First-principles data

Ti2NbGe (space group P4/mmm); r2SCAN; Ti 3d orbital occupancy per atom: 2.9; normalized first moment of the occupied Ti 3d projected density of states about EF: -1.46 eV; Nb 4d orbital occupancy per atom: 4.6; normalized first moment of the occupied Nb 4d projected density of states about EF: -1.58 eV; Ge 4s orbital occupancy per atom: 1.3; normalized first moment of the occupied Ge 4s projected density of states about EF: -9.24 eV
La2Co2In (space group Cmmm); r2SCAN; La 5d orbital occupancy per atom: 2.3; normalized first moment of the occupied La 5d projected density of states about EF: -1.93 eV; La 4f orbital occupancy per atom: 0.2; normalized first moment of the occupied La 4f projected density of states about EF: -1.29 eV; Co 3d orbital occupancy per atom: 7.8; normalized first moment of the occupied Co 3d projected density of states about EF: -2.16 eV